## trigonal V4CP2N [#164], neutral N(P), 32-atom cell, from the pure elements
MACE-MPA-0 (machine-learned potential) results
formation energy E_f: 1.13 eV

## Ti2TaBi [P4/mmm], (110) surface, 12.3 Å film
PET-OMAD-S (machine-learned potential) results
surface formation energy: 1.29 J m-2

## monoclinic RhAu2Bi4 [#12], neutral v(Bi) (site 1 of 3), 28-atom cell, from the pure elements
BLYP results
remark: doubtful: it includes the strain energy of another functional's geometry
formation energy E_f: 0.13 eV

## orthorhombic Ti3InO [#63], neutral Ti(In), 30-atom cell, from the pure elements
HSE06 results
remark: doubtful: it includes the strain energy of another functional's geometry
formation energy E_f: 0.61 eV

## rhombohedral Ba2PtCuZn6(11-20) slab [#166], 9.9 Å film
PBEsol results
surface formation energy: 0.90 J m-2

## monoclinic MgCd3Zn2Te6 [#8]
PBEsol results
ΔEf: -0.44 eV atom⁻¹

## tetragonal Ti6Ga2N [#123], neutral B(i), 36-atom cell, from the pure elements
LDA results
remark: doubtful: it includes the strain energy of another functional's geometry
formation energy E_f: 0.14 eV

## tetragonal ScTiTaO6(100) slab [#102], 9.4 Å film
PBEsol results
E_vac − E_VBM: 7.72 eV